Computed values

Calculations on aqueous [Cu(CH4N2S)(H2O)5]²⁺ (octahedral, doublet, ligand bound by 1 S; ligand, in any protonation state: thiourea) with B3LYP-D4/C-PCM with 12 explicit outer waters yield a mean bond length from Cu to the ligand's S of 2.368 Å, a mean bond length from Cu to water of 2.206 Å, a number of hydrogen bonds donated to the outer waters of 9 and a number of hydrogen bonds accepted from the outer waters of 2.